Computed values

According to r²SCAN, a neutral Ga vacancy (site 1 of 3) in Y2Pd3Ga4Al (P-4m2) (30-atom cell) has an average outward relaxation of the first-neighbor shell around the defect of -0.197 angstrom and a max. displacement of host atoms of 0.463 angstrom.
According to PET-OMAD-S (machine-learned potential), MoNb5W4 (P4/mmm) has a formation energy from the elements of -0.04 eV per atom.
At the PET-OMat-S (machine-learned potential) level, the (100) surface of ZrCuGa (Pnma) (6.5 Å film) shows a surface energy of 1.84 J/m².
At the GGA-PBEsol level, the (101) surface of Rh5Cu (P4/mmm) (7.8 Å film) shows a density of states within about 0.2 eV of the Fermi energy of 1.560 states/eV per atom.
At the DFT-LDA level, BiInSn3 (P2_1/m) shows a density of states within about 0.2 eV of the Fermi energy of 0.514 states/eV per atom.
According to r2SCAN+rVV10, Ir3Rh (I4/mmm) has a calculated electronic band gap of 0.00 eV.
At the GGA-PBEsol level, a gallium-for-tin substitution (Ga_Sn) in Au4In2SbSn (I4/mmm) (1-in-4 replacement) (remark: doubtful) shows a substitutional energy of 0.04 eV.
At the HSE level, ClF7H4Na4 (Cm) shows an alloy formation enthalpy from the Pnnm parent compounds NaHF2 and NaHCl2 of 20.43 meV/atom.
According to r²SCAN, C2Zr3 (Immm) has a bulk modulus B of 165 GPa.
According to EAM (force field), PdPt3 (P6_3/mmc) has a bulk modulus B of 269 GPa.
At the GGA-PBEsol level, AgBaCuSe2 (Cmme) shows a V/N of 23.2 A^3/atom.
According to GGA-PBEsol, the (110) surface of Sc2HfIn3 (P4/mmm) (8.9 Å film) has a density of states within about 0.2 eV of the Fermi energy of 0.989 states/eV per atom.
At the HISS+SOC level, AuCl4K5 (C2/m) shows a calculated electronic band gap of 3.86 eV.
According to GGA-PBEsol, As2Ga6N3P (P31m) has a formation energy from the elements of -0.15 eV per atom.
According to r²SCAN, europium hydride bromide (P4/nmm) has a Voigt–Reuss–Hill shear modulus of 23.77 GPa, a Hill-averaged Young's modulus of 58.95 GPa, a second-order elastic constant C11 of 76.64 GPa and a second-order elastic constant C12 of 24.35 GPa.
At the rVV10 level, Br5Cl3Ni4 (P1) shows a V/N of 23.0 A^3/atom.